First-principles data

compound  space group  case  theory  remark  result
Al1 B5 N6  P-62m, no. 189  -1.5% [1-100] uniaxial strain  DFT (LDA)  doubtful  electron effective mass m* 0.94 m_e
Si3Ge2C3  Cmm2  -1.5% biaxial strain in the (001) plane  DFT-HSE06  -  calculated energy gap 0.2 eV
Cl1 H1 Hf1 O1  Pmm2, no. 25  -  BLYP  -  electronic density of states near the Fermi level (within about 0.2 eV) 0.627 states/eV per atom; average Fermi velocity 2.306 10⁵ m/s
Ru3 W1  Pmmm, no. 47  -  DFT (LDA)  -  lowest zone-center optical phonon frequency (negative if imaginary) 88.43 cm⁻¹